First-principles data

Formula	Symmetry	Case	Theory	Remark	top zone-centre optical mode [cm^-1]
La4Se3O4	Amm2, No. 38	ε_biax = -2.4% in the (010) plane, all other strains zero	PBEsol	without LO-TO splitting	494
Cu2ZrCl6	R3	-	r²SCAN+D3(BJ)	without LO-TO splitting	326
In3AlP2As2	R3m, No. 160	-	PBEsol	without LO-TO splitting	359
Pd2S2IBr3	Pm, No. 6	-	r²SCAN+rVV10	without LO-TO splitting	341
BeMg3SeTeS2	Cm, No. 8	+0.8% uniaxial deformation along [010]	r2SCAN	without LO-TO splitting	486
Ga3AlN2As2	Cm, No. 8	-	r2SCAN	without LO-TO splitting	557
tetragonal Nb4N3	-	-	r2SCAN	without LO-TO splitting	607
SnCdSeTe	P6_3mc, No. 186	fixed SnZnSeTe cell	r²SCAN+rVV10	without LO-TO splitting	208
Al5P3NSb	R3m, No. 160	-	PET-OMat-S (machine-learned potential)	without LO-TO splitting	643
Hf-Ta-Pt compound Hf2Ta3Pt	R-3m, No. 166	-	PET-OMat-S (machine-learned potential)	without LO-TO splitting	244
Na2SrSbF	P4/mmm, No. 123	-	LDA	without LO-TO splitting	258
Zr-W compound Zr5W	C2/m, No. 12	-	r2SCAN	without LO-TO splitting	198
Hf-Pt-Au compound HfPt2Au	I4/mmm, No. 139	under biaxial strain of +1% in the (001) plane	HSE06	without LO-TO splitting	148
Al5P3AsSb	R3m, No. 160	-	r2SCAN	without LO-TO splitting	459
Zr3TiSe2Te6	P2/m	+1% biaxial strain in the (001) plane	r²SCAN+D3(BJ)	without LO-TO splitting	242
FeSi2	P4/mmm	-2.4% biaxial strain in the (001) plane	SG4	without LO-TO splitting	553
Cs2NaGaF6 (cesium sodium gallium fluoride)	Fm-3m, No. 225	-	PBEsol	without LO-TO splitting	485
MgZn4S3Se2	R3m, No. 160	-	PBEsol	without LO-TO splitting	381
Cu4MnSe4 (copper manganese selenide)	I-42m, No. 121	P = 4 GPa	PET-OMat-S (machine-learned potential)	without LO-TO splitting	254
La-Hg compound La3Hg2	I4/mmm, No. 139	-	HSE06	without LO-TO splitting	94
Sc-Pd-Ga compound ScPdGa	Cmcm, No. 63	-	PBEsol	without LO-TO splitting	243
Hg2SnSiAs4	I-42m	-	SevenNet-0 (machine-learned potential)	without LO-TO splitting	315
Na2LiTaS4 (sodium lithium tantalum sulfide)	P-42m, No. 111	+2% uniaxial deformation along [100]	PBEsol	without LO-TO splitting	442
TiZrSSe3	P3m1, No. 156	-	rVV10	without LO-TO splitting	303